crystal, symmetry, case, functional, remark, result
HfZrO4, Pc, "N on O's site, on the O site with 2 Hf + 2 Zr neighbours at a mean 2.19 Å, net spin 1 μB at charge 0 and 0 μB at charge -1, in a metastable form at charge 0", HISS, "one charge is never the lowest (negative U); such barriers missed their lab check, and real ones can be far lower", "height of the crossing point above the initial-state minimum in the configuration coordinate diagram, electron capture at q = 0 1.66 eV; Marcus barrier for electron capture in charge state 0 1.68 eV"
CoSi2, Fm-3m, Nb replacing Co (Nb_Co), optB86b-vdW on r²SCAN geometries, not checked against measurements, dissolution energy of Nb with elemental bulk Nb and Co as reference states 2.74 eV
reaction CoCp(CO)2* → Co(cyclo[CCHCHCHCH])(CO)2* + H* on Co/Si-terminated CoSi(100) precovered with 5.1 CH3 per nm², -, simulation cell of 1.56 nm² in the surface plane, rev-vdW-DF2, -, "length of the breaking C-H bond in the transition state 1.49 angstrom; ν‡ (magnitude of the imaginary frequency, fixed slab) 533 cm-1; net atomic Bader charges summed over the adsorbate in the transition state -0.59 e; ZPVE correction to the forward barrier height -0.15 eV"
aqueous Si-O scission with H3PO4 as the etching species (Si(OH)3-OSiH3 cluster for SiO2), -, "microsolvated by 6 extra waters, 1 mol/L etchant, associative route", ωB97M-V/SMD//B3LYP-D4, this method missed its lab check; a structure keeps a stray imaginary mode, electronic energy of the second intermediate (adduct) relative to the isolated reactants -20.0 kJ mol⁻¹
amorphous Ga-Zn-O with Ga:Zn = 2:1, -, "O atom (bonded to 2 Ga and 1 Zn; 2.20 Å from the defect) at an O vacancy (charge 0; the missing O was bonded to 2 Ga and 1 Zn; nearest metals Ga at 1.6 Å, Zn at 1.8 Å, Ga at 2.3 Å, Ga at 2.5 Å and Zn at 3.4 Å)", LAK on r²SCAN geometries, such values missed their lab check; a learned potential made the glass, C_Q(¹⁷O) 4.05 MHz
monoclinic (P21/c) HfO2 with Ho on 18.8% of the cation sites and compensating vacancies on 4.69% of the O sites, -, "stress-free, one quasi-random Hf26Ho6O61 cell", r²SCAN+rVV10, not checked against measurements, "VRH bulk modulus 185 GPa; isotropic aggregate shear modulus, (G_V + G_R)/2 90 GPa"
C, Fd-3m, "Cu at an interstitial site (Cu_i), neutral charge state with 1 unpaired electron", PBEsol (partly with r²SCAN force constants) + T-matrix and Boltzmann transport, "the same calculation in r2SCAN missed its lab check; leaves out scattering by the defect's spin or reorientation; rough, as its electronic state depends on the k-points; the force constants are rough", n_defect for a 10% reduction in κ_L at room temperature 7e+17 per cm³; n_defect for a 50% reduction in κ_L at room temperature 1e+19 per cm³
"stack of α-In2Se3 (fourfold side up), α-In2Se3 (fourfold side down) and α-In2Se3 (fourfold side down) (bottom to top) in AcBbA CaAbC BcCaB stacking", -, "stacking notation starts at the bottom, capitals mark anions", DFT-LDA, "not checked against measurements; rough, as the gap is nearly or fully closed", interlayer distance between the facing atomic planes of layers 1 and 2 from the bottom 2.892 angstrom; interlayer distance between the facing atomic planes of layers 2 and 3 from the bottom 2.919 angstrom